When triclinic GaAl₃P₂As₂ in #1 is calculated with DFT (PBE), the calculated widest gap near the Fermi level is 1.442 eV and the calculated gap between filled and empty levels is 1.442 eV.

We ran PET-OMAD-S+D3(BJ) (machine-learned potential) on the neutral copper interstitial in monoclinic W₂Mo₂S₃Se₅ in #6 (24-atom simulation cell, with respect to the elemental phases) and found that its formation energy is 1.13 eV.